crystal; symmetry; method; result
Ba2Pd6AuBi; R-3, #148; DFT-r2SCAN; Fermi-level density of states g(EF) in the presence of SOC 0.27 per eV per atom
MgRhSi3; Imm2, #44; DFT-r2SCAN; formation energy from the elements -0.33 eV per atom